First-principles data

Within PBEsol, Hf3Si2 (P4/mbm, tetragonal) is found to have a ΔEf of -0.9 eV per atom.

Ga8Ta7VF48 (P1, triclinic) was studied in r2SCAN, where its ΔEf equals -3.0 eV per atom.